{"formula": "β-Si₃N₄(0001) (6.0 NH₂/nm², 6.0 NH/nm²)", "case": "surface N atom (bonded to 2 H and Si, and to Br of the adsorbate; donating an H bond to N; level with the adsorbate-free surface's top heavy atom) beside intact adsorbed Br2, surface coverage 0.67 nm⁻²", "xc": "r2SCAN+rVV10", "interatomic distance between bonded N and H atoms [Å]": 1.02, "interatomic distance between bonded N and Si atoms [Å]": 1.80, "length of the N-Br bond to the adsorbed species [Å]": 2.31, "H-bond distance between its own H and the accepting N atom [Å]": 2.08}